Calculated properties

[Buckingham (force field)] TiO2 (space group Pnma), (010) slab, 7.5 Å film (remark: doubtful): γ_surf = 0.89 J m⁻² [observed: TiO2 (rutile, P42/mnm): mean surface energy = 2.2 J/m² (surface enthalpy)]
[r2SCAN meta-GGA] MoPbO4 (space group C2/c), neutral Pb vacancy, 24-atom cell, from the pure elements (remark: doubtful: it includes the strain energy of another functional's geometry): defect formation enthalpy ΔHf = 5.90 eV
[DFT (PBE)] GeSc2Se2S2 (space group Imm2): average electron effective mass = 0.48 mₑ
[rev-vdW-DF2] Pt2SSe2Te (space group P3m1), substitutional Cl impurity at the Te site, 25% Cl: near-Fermi-level density of states (DOS, window half-width ≈ 0.4 eV) = 0.295 states/eV per atom
[PBE+D3(BJ)] Ga2InAlO6 (space group R3) (remark: doubtful: it includes the strain energy of another functional's geometry): E_form = -2.07 eV/atom
[PET-MAD-S 1.6 (machine-learned potential)] LiGe2N3 (space group Cmc21), (110) slab, 4.8 Å film: γ_surf = 1.49 J m⁻²
[HSEsol] YbBaPBr (space group R3m), (11-20) slab, 8.9 Å film (remark: 4f levels left out): CBM depth below vacuum = 2.03 eV
[DFT (PBEsol)] NiPtSi (space group I-4m2), (100) slab, 3.9 Å film: average distance from each atom to its closest neighbor = 2.347 Å, extent of the slab's atomic coordinates along the surface normal = 2.021 Å, shortest interatomic distance = 2.337 Å
[DFT (PBE)] beta-Ga2O3, (100) slab, 12.1 Å film: γ_surf = 0.47 J m⁻²
[LAK] Hf2PbSrSi6O18 (space group P312): average electron effective mass = 1.42 mₑ
[BLYP] W4Ge3Si5 (space group Amm2), neutral W vacancy (next to 1 Ge and 9 Si), 24-atom cell: near-Fermi-level density of states (DOS, window half-width ≈ 0.4 eV) = 0.233 states/eV per atom
[DFT (PBE)] HfO2 (space group P42/nmc), (100) surface, 10.8 Å film: CBM depth below vacuum = 2.01 eV [observed: HfO2 (phase not stated): electron affinity = 2.7 eV]
[optB88-vdW] NdRh2Si2 (space group I4/mmm): computed band gap = 0.00 eV
[PBE+D3(BJ)] SbI3Cl3F5 (space group P1): mean F NN distance = 1.974 Å
[DFT (PBE)] cementite-type Pd3P, (010) slab, 7.4 Å film: computed band gap = 0.00 eV [observed: bulk Pd3P (Fe3C type, oP16, Pnma): band gap = 0 eV (a metal, no gap)]
[MACE-MPA-0+D3(BJ) (machine-learned potential)] LiAuI4 (space group P21/c), neutral I vacancy (2-fold site), 24-atom cell, from the pure elements: defect formation enthalpy ΔHf = 1.23 eV
[PBE+D3(BJ)] HgZnTe2 (space group R3m), (11-20) slab, 6.8 Å film: CBM depth below vacuum = 4.04 eV
[HSE06@PBE] MgZnGe2O6 (space group R3): computed widest DOS gap near the Fermi level EF = 4.882 eV, computed energy of the lowest unoccupied state relative to the highest occupied state = 4.882 eV
[r2SCAN meta-GGA] BiAgBa (space group P63/mmc), (11-20) slab, 7.4 Å film: ionization energy = 3.66 eV
[PBE+D3(BJ)] brucite MgH2O2, 2D sheet, 2 layers: ionization energy = 4.49 eV
[r2SCAN meta-GGA] ZrHfY4O10 (space group Amm2), substitutional Sc impurity at the Y site (site 1 of 2), 1 in 8: computed widest DOS gap near the Fermi level EF = 4.818 eV, computed energy of the lowest unoccupied state relative to the highest occupied state = 4.818 eV
[r2SCAN meta-GGA] hcp Cu (space group P63/mmc), (0001) surface, 22.7 Å film (remark: doubtful): E_vac − EF = 4.80 eV [observed: Cu (Fm-3m): work function = 4.5 eV (approximate)]
[optB86b-vdW] MoSi2, (001) film, about 8 Å thick: near-Fermi-level density of states (DOS, window half-width ≈ 0.2 eV) = 0.471 states/eV per atom
[PET-OMat-S (machine-learned potential)] NiPdGeSi (space group Pmn21) (remark: without LO-TO splitting): top zone-centre optical mode = 399 cm-1
[DFT (PBEsol)] GaInCu2O4 (space group P-3m1) (remark: doubtful): ε∞ (isotropic average) = 5.723
[SCAN] ZnCdS2, film, in (11-20) orientation,, about 8 Å thick (on the ordered crystal's own axes), with Te for the outermost S: computed band gap = 2.60 eV
[rVV10] SnO (space group Pnma), 2D sheet, 4 layers: average distance from each atom to its closest neighbor = 2.163 Å, thickness between the outermost atoms = 20.43 Å, mean spacing of neighbouring layers = 5.915 Å
[MACE-MPA-0 (machine-learned potential)] Mo3TiC4 (space group P-6m2): bulk modulus B0 = 372 GPa
[MACE-MPA-0+D3(BJ) (machine-learned potential)] Ga3InSe2S2 (space group P3m1): E_form = -0.62 eV/atom
[DFT (PBE)] Mg2GeO4 (space group P-3m1), N substituting for O (site 1 of 2), 1 in 16: a-axis length = 6.057 Å, cell length c = 5.042 Å, mean distance between the dopant and the closest atom = 1.779 Å, change in cell volume per atom = 0.704 %
[DFT (PBEsol)] ZrSiC2 (space group P63mc), Sc substituting for Zr, 25% Sc: a-axis length = 3.328 Å, cell length c = 10.94 Å, average of the 4 shortest interatomic distances from the doping site = 2.155 Å, change in cell volume per atom = -0.690 %
[revPBE] Ga3Al3As5Sb (space group P1), neutral H interstitial, 24-atom cell, from the pure elements (remark: doubtful: it includes the strain energy of another functional's geometry): defect formation enthalpy ΔHf = 1.90 eV